Computed values

α-cristobalite SiO2(101) with 4.9 single silanols per nm², band of the bend of OH bonded to Si (the lower in wavenumber of 2 such; one mode per cell) at the reacting site after the step Al-O-H* + Hf(NMe2)4 → Al-O-Hf(NMe2)3* + HNMe2 (earlier: AlMe3 monomer binds at O-H and loses Me as CH4, then H2O replaces the grafted group's Me with OH, releasing CH4 (twice)), 1.6 nm² cell / r2SCAN+rVV10 (remark: not checked against measurements; the product may have lower forms) / infrared intensity per cell for polarization perpendicular to the surface: 13 km/mol